First-principles data

Calculations on Nb2Ru3Ge2 (R3m) with DFT-r2SCAN (remark: doubtful: the gap is so narrow that the bands may be inverted) yield an effective mass of electrons of 0.29 m0.
Calculations on Sc₂SeSF₂ (P4mm, tetragonal) (1 + 1 superlattice) with DFT (LDA) yield an effective mass of electrons of 0.49 m0.
With DFT (LDA), we obtain for monoclinic Cu₂SiS₃ an effective mass of electrons of 0.26 m0.
With SCAN, we obtain for Ag₂AlGaS₄ (I-4, tetragonal) (1 + 1 superlattice) an effective mass of electrons of 0.21 m0.
Calculations on BaMgO4 (C2) with TASK yield an effective mass of electrons of 1.21 m0.
With DFT-PBEsol, we obtain for LN-type zinc metastannate an effective mass of electrons of 0.19 m0.
Calculations on LiLa2AuO2S2 (P-4m2) with DFT-PBEsol (remark: doubtful) yield an effective mass of electrons of 0.33 m0.
With BLYP, we obtain for ReGaSi (P4/nmm, tetragonal) (remark: doubtful: the gap is so narrow that the bands may be inverted) an effective mass of electrons of 0.70 m0.
With DFT-PBEsol, we obtain for Ga₂VPO₈ (P-4, tetragonal) (1 + 1 superlattice) an effective mass of electrons of 2.79 m0.
With DFT-r2SCAN, we obtain for BaCaO4 (Cmmm) (1 + 1 superlattice) an effective mass of electrons of 0.67 m0.
Calculations on CsRbCaMgSb₂ (Pmm2, orthorhombic) (1 + 1 superlattice) with DFT-PBEsol yield an effective mass of electrons of 0.17 m0.
With DFT-PBEsol, we obtain for scheelite-type barium molybdate (remark: doubtful) an effective mass of electrons of 2.23 m0.
Calculations on Cs₂Al₂BiAsH₂ (P3m1, trigonal) (1 + 1 superlattice) with DFT-r2SCAN yield an effective mass of electrons of 0.17 m0.
Calculations on CsAg₂I₂Br (Cmcm, orthorhombic) with DFT-r2SCAN yield an effective mass of electrons of 0.35 m0.
Calculations on SnMgSeTe (P6₃mc, hexagonal) with GLLB-SC yield an effective mass of electrons of 0.37 m0.
Calculations on CaMgGeSiN4 (I-4) (1 + 1 superlattice) with optPBE-vdW yield an effective mass of electrons of 0.30 m0.